Computed values

amorphous In-Zn oxide (In:Zn = 1:5), metal with a share of the trapped electrons at an O vacancy (charge 0)
functional: LAK on r2SCAN geometries
remark: such values missed their lab check, which had only other elements; a learned potential made the glass; some sites may ionize in a larger cell; some sites include a lasting rearrangement of the glass
11-site mean of the magnitude of C_Q = eQV_zz/h for In-115 where the atom in question is In: 209 MHz
magnitude of the ¹¹⁵In NQCC C_Q, lowest of 11 In-occupied sites: 76 MHz
largest absolute ¹¹⁵In quadrupole coupling constant C_Q among 11 sites where the atom is In: 354 MHz
1σ dispersion in the magnitude of C_Q (e²qQ/h) for ¹¹⁵In over 11 indium sites: 100 MHz
mean magnitude of the ¹¹⁵In quadrupolar coupling constant C_Q over the 5 sites coordinated by 3 O: 291 MHz
mean magnitude of the ¹¹⁵In quadrupolar coupling constant C_Q over the 5 sites coordinated by 4 O: 144 MHz

a-In-Ga-O (cation ratio In:Ga = 3:1), nearest metal to an H on metal at an O vacancy holding one H (charge +1)
functional: HSE06 on r2SCAN geometries
remark: such values missed their lab check, which had only other elements; a learned potential made the glass; some sites include a lasting rearrangement of the glass
14-site mean of the magnitude of C_Q = eQV_zz/h for In-115 where the atom in question is In: 217 MHz
magnitude of the ¹¹⁵In NQCC C_Q, lowest of 14 In-occupied sites: 92 MHz
largest absolute ¹¹⁵In quadrupole coupling constant C_Q among 14 sites where the atom is In: 536 MHz
1σ dispersion in the magnitude of C_Q (e²qQ/h) for ¹¹⁵In over 14 indium sites: 114 MHz
mean abs(C_Q) of ¹¹⁵In over 3 sites coordinated by 4 O and 1 H: 235 MHz
mean abs(C_Q) of ¹¹⁵In over 10 sites coordinated by 5 O and 1 H: 221 MHz

amorphous indium gallium zinc oxide with an atomic ratio of In:Ga:Zn = 1:4:1, metal with a share of the trapped electrons at interstitial H (charge -1; with two electrons trapped on metals)
functional: HSE06 on r2SCAN geometries
remark: such values missed their lab check, which had only other elements; a learned potential made the glass; some sites may ionize in a larger cell; some sites aren't minima in HSE06; most sites include a lasting rearrangement of the glass; most sites are probably less stable than at charge +1
33-site mean of the magnitude of C_Q = eQV_zz/h for In-115 where the atom in question is In: 323 MHz
magnitude of the ¹¹⁵In NQCC C_Q, lowest of 33 In-occupied sites: 141 MHz
largest absolute ¹¹⁵In quadrupole coupling constant C_Q among 33 sites where the atom is In: 517 MHz
1σ dispersion in the magnitude of C_Q (e²qQ/h) for ¹¹⁵In over 33 indium sites: 85 MHz
mean magnitude of the ¹¹⁵In quadrupolar coupling constant C_Q over the 9 sites coordinated by 3 O: 377 MHz
mean magnitude of the ¹¹⁵In quadrupolar coupling constant C_Q over the 16 sites coordinated by 4 O: 320 MHz

amorphous In-Ga-Zn oxide (In:Ga:Zn = 2:1:1), metal with a share of the trapped electrons at an O vacancy (charge 0)
functional: r²SCAN
remark: such values missed their lab check, which had only other elements; a learned potential made the glass; some sites may ionize in a larger cell; some sites include a lasting rearrangement of the glass
mean magnitude of the ¹¹⁵In quadrupolar coupling constant C_Q over the 10 sites coordinated by 5 O: 220 MHz

amorphous In-Ga oxide (In:Ga = 1:1), metal atom (of those within 4 Å) whose 1s level changes most at interstitial H (charge +1)
functional: r²SCAN
remark: such values missed their lab check, which had only other elements; a learned potential made the glass; some sites include a lasting rearrangement of the glass
19-site mean of the magnitude of C_Q = eQV_zz/h for In-115 where the atom in question is In: 217 MHz
magnitude of the ¹¹⁵In NQCC C_Q, lowest of 19 In-occupied sites: 68 MHz
largest absolute ¹¹⁵In quadrupole coupling constant C_Q among 19 sites where the atom is In: 342 MHz
1σ dispersion in the magnitude of C_Q (e²qQ/h) for ¹¹⁵In over 19 indium sites: 76 MHz
mean magnitude of the ¹¹⁵In quadrupolar coupling constant C_Q over the 13 sites coordinated by 5 O: 230 MHz
mean magnitude of the ¹¹⁵In quadrupolar coupling constant C_Q over the 5 sites coordinated by 6 O: 168 MHz